Simulation summary

When an As vacancy with added F near the interface of Al2O3 on cation-terminated In0.5Ga0.5As(001) (4.9 Å into the In0.5Ga0.5As from interface 1, the upper cation-terminated (001) face of In0.5Ga0.5As against Al2O3) is calculated with TASK (remark: one site in one model; includes a wider rearrangement of the stack; the same calculation in HSE06 missed its lab check), the +2/0 CTL relative to the In$_{0.5}$Ga$_{0.5}$As VBM is 0.18 eV.